crystal	functional	remark	transition-state enthalpy at 298 K (relative to the separated reactants, singlet path, step 2 of 2) [kJ/mol]
insertion WF6(g) + GeH2(g) → W(GeH2F)F5(g)	ωB97M-V//ωB97X-D3(BJ) (ωB97X-V for some structures)	this method missed its lab check on activation energies	-49.4